DFT results

At the CHGNet 0.3.0 (machine-learned potential) level, β-Si3N4 (+2% biaxial strain in the (0001) plane, other dimensions held) shows an energy relative to the unstrained structure of 12.41 meV per atom and a mean biaxial stress (tension positive) of 8.513 GPa.
According to PBE+D3(BJ), Ga4TeSe2S (space group P3m1) (P3m1 order with 12% unlike pairs) has a heat of formation of -0.51 eV atom⁻¹.
At the PET-OMat-S (machine-learned potential) level, Y4Sc2InGaN8 (space group Pm) (remark: without LO-TO splitting) shows a maximum zone-center phonon frequency (no LO-TO splitting) of 586 cm^-1.
At the PBEsol level, the barium lanthanum manganese oxide Ba2La2MnO6 (space group I4/mmm) (-0.5% uniaxial strain along [110]) shows a cell volume per atom of 16.4 Å^3/atom.
According to SevenNet-l3i5+D3(BJ) (machine-learned potential), the scandium indium nitride ScInN2 (space group Fd-3m) has a bulk modulus K of 181 GPa.
At the PBEsol level, PbGeC2 (space group P-4m2) (remark: without LO-TO splitting) shows a maximum zone-center phonon frequency (no LO-TO splitting) of 641 cm^-1.
At the SevenNet-0+D3(BJ) (machine-learned potential) level, Zn4Si3GeN8 (space group P1) shows a lowest optical phonon frequency at Γ (imaginary shown as negative) of 132.8 cm^-1.
According to PBEsol, the lanthanum bismuth iron oxide LaBi2FeO6 (space group R3) (remark: doubtful) has an electron effective mass of 3.68 mₑ.
According to vdW-DF-C09, LiAuCuTl (space group F-43m) (on the lattice of LiAuCuAl) has a density of states within about 0.2 eV of the Fermi energy of 0.227 states/eV per atom and an average Fermi velocity of 13.33 10⁵ m/s.
At the PBE level, PbCd3Se2Te2 (space group Pm) shows an electron effective mass of 0.29 mₑ.
At the PBEsol level, ZnGeP2 (space group I-42d) (on the lattice of SnGeP2) shows an average distance from each atom to its closest neighbor of 2.490 Å and an avg. NN distance at the Zn site (4 neighbors) of 2.632 Å.
According to PBE, the indium scandium aluminum nitride In2ScAlN4 (space group P3m1) (remark: doubtful) has a static dielectric constant κ of 13.1.
According to LAK, the hafnium tantalum titanium oxide HfTaTiO6 (space group Imm2) has a largest local magnetic moment (spin contribution) of 0.898 μ_B.
At the LDA level, Sn6C5Ge (space group P3m1) (at 8 GPa) shows a density of states within about 0.4 eV of the Fermi energy of 0.155 states/eV per atom.
At the PET-OMAD-S (machine-learned potential) level, NbTaN2 (space group P-6m2) (-0.5% biaxial strain in the (0001) plane) shows a cell volume per atom of 10.4 Å^3/atom.
According to LDA, intermetallic Ag3In (space group Pm-3m) (on the lattice of Cd3In) has a density of states within about 0.2 eV of the Fermi energy of 0.342 states/eV per atom.
According to r2SCAN, the gallium aluminum nitride GaAl3N4 (space group P-4m2) (-1.2% biaxial strain in the (110) plane) has a lattice parameter along the a axis of 3.116 Å, a c-axis length of 8.682 Å, a density ρ of 4.074 g/cc, an average distance from each atom to its closest neighbor of 1.891 Å, a minimum distance from Al to its nearest neighbors of 1.880 Å and a longest Al bond length in the first coordination shell of 1.889 Å.
At the rev-vdW-DF2 level, CuSb4AlTe8 (space group C2/m) shows a lattice parameter along the a axis of 26.86 Å, a unit cell dimension b of 4.239 Å, a c-axis length of 7.311 Å, a density ρ of 6.405 g/cc, an average distance from each atom to its closest neighbor of 2.906 Å and a conventional unit cell angle β of 95.35 °.
At the LAK level, ZrVSi2 (space group Pmc21) shows a density of states within about 0.2 eV of the Fermi energy of 0.553 states/eV per atom.
At the PBE+rVV10L level, GaIn3Se3S (space group P3m1) shows an electron effective mass of 0.08 mₑ.
According to r2SCAN+D3(BJ), Cu2ZnSnO4 (space group P4mm) (at 3 GPa) has a density of states within about 0.2 eV of the Fermi energy of 0.266 states/eV per atom.
According to WC, the barium nickel arsenide BaNi2As2 (space group C2/m) (-0.8% biaxial strain in the (001) plane) has a density of states within about 0.2 eV of the Fermi energy of 0.689 states/eV per atom.
According to r2SCAN, MnCd2SeTe2 (space group Imm2) (-2% biaxial strain in the (001) plane) has a largest local magnetic moment (spin contribution) of 4.290 μ_B.
At the PBE level, the sodium thulium oxide NaTmO2 (space group I4_1/amd) shows a magnetization M of 0.50 μB/atom.